| formula | symmetry | case | method | result |
|---|---|---|---|---|
| Cd3 S1 Se3 Sn2 Te1 | Cm, no. 8 | - | r2SCAN | effective mass of electrons 0.40 mₑ |
| Ca1 Hf1 N2 | Pmmn, no. 59 | - | BLYP | V/N 16.4 Å^3/atom |
| Be5 Hg3 S7 Se1 | P3m1, no. 156 | +2.4% biaxial strain parallel to (10-10), zero out-of-plane strain | PET-MAD-S 1.6+D3(BJ) (machine-learned potential) | elastic strain energy 12.07 meV/atom; average of the two in-plane principal stresses (tension taken as positive) 4.195 GPa |
| S2 Sc2 Te1 | Immm, no. 71 | biaxial ε∥ = -1.5%, (001) plane | PET-MAD-S 1.6 (machine-learned potential) | V/N 24.9 Å^3/atom |